DFT results

crystal; system; theory; remark; principal ²⁹Si hyperfine value (smallest in size) [MHz]; principal ²⁹Si hyperfine value (middle in size) [MHz]; principal ²⁹Si hyperfine value (largest in size) [MHz]
β-silicon carbide; Pt_{Si}, 3C polytype, charge +1, spin 1/2, about C1 symmetry, nucleus: Si with 4 C at 1.88 Å, 3.1 Å from the atom with the most spin; DFT-HSE06; the isotropic part lacks core polarization; 13.5; 13.7; 14.5
silicon; Au_{Si}–Se_{Si} complex, charge +2, spin 1/2, about Cs symmetry, nucleus: Si with 4 Si at 2.35 to 2.37 Å, 7.82 Å from the atom with the most spin, mean of 2 alike; DFT-HSE06; the isotropic part lacks core polarization; -6.39; -6.84; -14.6